Simulation summary

Task: estimate the harmonic transition-state theory on rev-vdW-DF2 result for the reaction Ta(N(CH3)2)3* → Ta(N(CH3)2)2* + N(CH3)2* on N-terminated ε-TaN(10-11) (remark: this method missed its lab check on barriers).
Answer: log10 of the forward rate constant in s⁻¹ (200 °C) 7.0, log10 of the forward rate constant in s⁻¹ (300 °C) 8.1, log10 of the forward rate constant in s⁻¹ (400 °C) 8.8 and log10 of the backward rate constant in s⁻¹ (300 °C, per site at unit coverages) 2.6

Q: What does r2SCAN give for calcium-doped ZrO2 in the polar Pca2_1 phase, Ca on 3.12% of cation sites with compensating V_O on 1.56% of O sites ((111) film at 0% biaxial strain, one quasi-random Zr31CaO63 cell, uniform polarization reversal with the polar and spacer layers swapping roles) (remark: the same calculation in r2SCAN+rVV10 missed its lab check; real films switch at far lower fields)?
A: The intrinsic coercive field from the path's steepest slope (forward) is 7.9 MV/cm and the intrinsic coercive field from the path's steepest slope (backward) is 7.2 MV/cm.

Q: What does harmonic transition-state theory on RPBE//rev-vdW-DF2 give for the surface reaction Ir(CH2CHCH2)3* + O* ⟶ Ir(CH2CHCH2)2(CH2CHCH)* + OH* on the Ir(211) slab?
A: The log10 of the forward rate constant in s⁻¹ (200 °C, per site at unit coverages) is -11.3, the log10 of the forward rate constant in s⁻¹ (300 °C, per site at unit coverages) is -7.2, the log10 of the forward rate constant in s⁻¹ (400 °C, per site at unit coverages) is -4.3 and the log10 of the backward rate constant in s⁻¹ (300 °C, per site at unit coverages) is -10.6.

Task: estimate the r2SCAN+rVV10 result for hydroxylated α-quartz SiO2(0001) (9.7 geminal silanols/nm²) after adsorption of 2.8 HF/nm² (1.44 nm² cell).
Answer: mean Bader charge before the modification (surface Si bonded to 1 F of the added atoms) 3.35 e, mean Bader charge after the modification (surface Si bonded to 1 F of the added atoms) 3.36 e, mean length of the intact back bonds to O before the modification (surface Si bonded to 1 F of the added atoms) 1.620 Å and mean length of the intact back bonds to O after the modification (surface Si bonded to 1 F of the added atoms) 1.610 Å